[PET-OMat-S (machine-learned potential)] cubic Fe (1 1 1) (#225), 7.9 Å film: surface energy per unit area = 2.50 J m⁻² [expt.: Fe (α (bcc), Im-3m): mean surface energy 2.2 J/m²]
[r2SCAN+SOC] tetragonal BaAg2Ge2 (1 0 0) (#139), 4.6 Å film: surface energy per unit area = 0.82 J m⁻²
[DFT-PBEsol] tetragonal Ca6ZnAl (1 0 0) (#139), 5.3 Å film: surface energy per unit area = 0.59 J m⁻²
[PET-OMat-S (machine-learned potential)] rhombohedral CdInSbSe (11-20) (#160), 9.0 Å film: surface energy per unit area = 0.25 J m⁻²
[r2SCAN+D4] InGaNAs (Pmc21), (110) surface, 16.4 Å film: surface energy per unit area = 0.83 J m⁻²
[DFT-r2SCAN] Y3PdZn3Ge2 (P-62m), (10-10) surface, 17.8 Å film: surface energy per unit area = 1.41 J m⁻²
[WC] orthorhombic Sr3AsBi (1 0 0) (#59), 9.6 Å film (remark: doubtful: it includes the strain energy of another functional's geometry): surface energy per unit area = 0.71 J m⁻²
[SevenNet-0 (machine-learned potential)] hexagonal ZrPtGe (11-20) (#186), 6.4 Å film: surface energy per unit area = 1.18 J m⁻²